Computed values

r²SCAN molecular dynamics gives the As recoil in InGaAs2 (CuAu-ordered zinc blende structure, bonded to 2 Ga and 2 In, 144-atom cell at 0 K, kicked along [1 -0.03 0.14], 47° from pointing at a bonded neighbour, on a line that passes 1.8 Å from the Ga atom 4.5 Å ahead, one trajectory after a recoil of 11.9 eV) a displacement of the primary knock-on atom from its lattice site at 61.21 fs of 2.48 angstrom, a displacement of the primary knock-on atom from its lattice site at 93.88 fs of 3.23 angstrom, a displacement of the primary knock-on atom from its lattice site at 138.45 fs of 3.61 angstrom, a displacement of the primary knock-on atom from its lattice site at 205.95 fs of 4.09 angstrom, a displacement of the primary knock-on atom from its lattice site at 303.45 fs of 4.26 angstrom and a displacement of the primary knock-on atom from its lattice site at 453.45 fs of 3.43 angstrom.